Relaxed structures from a DFT study of gaseous Cr(CO)4(N2); name: tetracarbonyl(dinitrogen)chromium

They can include metastable forms and fragments. An ion may have rearranged or come apart. Learned potentials proposed many of the starting structures.

The neutral form of Cr(CO)4(N2) (4 C, 1 Cr, 2 N and 4 O atoms, singlet), relaxed in ωB97X-D3(BJ):
11
pbc="F F F"
Cr 0.196 -0.148 0.345
C 1.847 0.472 -0.396
O 2.776 0.92 -0.879
C -0.641 0.387 -1.199
O -1.166 0.726 -2.16
C -1.52 -0.602 1.057
O -2.579 -0.789 1.432
C -0.026 1.552 1.087
O -0.175 2.601 1.517
N 0.546 -2.044 -0.246
N 0.741 -3.076 -0.559

The cation of Cr(CO)4(N2) (4 C, 1 Cr, 2 N and 4 O atoms, charge +1, quartet), relaxed in ωB97X-D3(BJ):
11
pbc="F F F"
Cr -0.225 0.009 0.177
C 0.842 -0.062 1.916
O 1.42 -0.1 2.878
C -0.323 2.039 0.358
O -0.387 3.155 0.465
C -1.684 0.1 -1.247
O -2.494 0.154 -2.022
C -0.525 -2.006 0.314
O -0.698 -3.112 0.397
N 1.609 -0.071 -1.28
N 2.464 -0.107 -1.955

The anion of Cr(CO)4(N2) (4 C, 1 Cr, 2 N and 4 O atoms, charge -1, doublet), relaxed in ωB97X-D3(BJ):
11
pbc="F F F"
Cr 0.122 -0.123 0.187
C 1.811 0.466 -0.386
O 2.82 0.899 -0.751
C -0.718 0.411 -1.322
O -1.261 0.776 -2.284
C -1.469 -0.609 1.057
O -2.476 -0.834 1.581
C -0.037 1.501 1.035
O -0.146 2.53 1.561
N 0.553 -1.981 -0.224
N 0.8 -3.036 -0.454

The neutral form of Cr(CO)3(N2) (3 C, 1 Cr, 2 N and 3 O atoms, singlet), relaxed in ωB97X-D3(BJ):
9
pbc="F F F"
Cr 0.702 -0.149 -0.097
C -0.787 -0.136 -1.156
O -1.738 -0.101 -1.799
C -0.328 0.434 1.295
O -0.999 0.817 2.145
C 1 1.633 -0.567
O 1.112 2.738 -0.845
N 0.56 -2.088 0.38
N 0.476 -3.15 0.643

The cation of Cr(CO)3(N2) (3 C, 1 Cr, 2 N and 3 O atoms, charge +1, sextet), relaxed in ωB97X-D3(BJ):
9
pbc="F F F"
Cr -0.037 -0.046 0.125
C 1.77 -0.839 1.036
O 2.69 -1.256 1.517
C -1.504 -1.585 -0.339
O -2.261 -2.38 -0.552
C -0.9 1.646 1.183
O -1.354 2.503 1.742
N 0.634 0.779 -1.875
N 0.963 1.177 -2.836

The anion of Cr(CO)3(N2) (3 C, 1 Cr, 2 N and 3 O atoms, charge -1, doublet), relaxed in ωB97X-D3(BJ):
9
pbc="F F F"
Cr -0.09 0.43 -0.184
C -1.668 -0.396 0.147
O -2.659 -0.964 0.386
C 0.683 -1.192 -0.209
O 1.166 -2.253 -0.196
C 0.281 0.506 1.586
O 0.514 0.508 2.73
N 0.675 1.386 -1.696
N 1.098 1.976 -2.564
